Computed values

| Formula | Space group | Case | Functional | Net moment [μB/atom] |
|---|---|---|---|---|
| L10 NiPd | P4/mmm | - | GGA-PBE | 0.55 |
| cobalt metal | - | (0001)-oriented film, approximately 12 Å thick, with Cu on the outermost Co sites | DFT-LDA | 1.05 |